Simulation summary

the reactant complex of the gas-phase reaction MoOF4 + cyclo[NHSiH2NHSiH2] → MoO(cyclo[NSiH2NHSiH2])F3 + HF, singlet; second reactant: a molecular model of a silazane ring of two Si; surface modeled: silicon nitride by ωB97X-D3(BJ) → Hirshfeld charge of the first reactant fragment -0.13 e
an intermediate of the gas-phase oxidative addition Ru(PhEt) + H2 → RuH2(PhEt), triplet, with both the old and the new bonds; PhEt: ethylbenzene by ωB97X-D3(BJ) → Hirshfeld charge of the first reactant fragment 0.03 e, net spin population (α − β) on the first reactant moiety 1.90
intermediate species in the vapor-phase ligand exchange of MoOF4 with Al(CH3)3 producing MoO(CH3)F3 and Al(CH3)2F, singlet, with both the old and the new bonds by ωB97X-V → Hirshfeld charge of the first reactant fragment 0.04 e
reactant complex of the gas-phase oxidative addition Rh(acac) + H2O → RhH(acac)(OH), triplet; acac: acetylacetonate by ωB97X-D3(BJ) → Hirshfeld charge of the first reactant fragment -0.12 e, net spin population (α − β) on the first reactant moiety 1.98
reactant complex of the gas-phase oxidative addition Ru(PhEt) + HCl → RuH(PhEt)Cl, triplet; PhEt: ethylbenzene by ωB97X-D3(BJ) → Hirshfeld charge of the first reactant fragment -0.15 e, net spin population (α − β) on the first reactant moiety 1.92